Computed values

- WPt3 [I4/mmm], (001) surface: r²SCAN surface energy 2.1 J/m²
- AlInS4Si [I222]: r²SCAN density 2.74 g/cm³, energy above competing phases 14 meV/atom, cohesive energy 4.10 eV/atom